| Formula | Space group | System | Method | Remark | Surface formation energy [J m⁻²] |
|---|---|---|---|---|---|
| KAl2GeAs | P2/m | (11-1) surface | r2SCAN+rVV10 | - | 0.56 |
| Br1 F4 Li1 Mo1 O1(01-2) surface | No. 1 | - | r2SCAN+rVV10 | may be polar | 0.26 |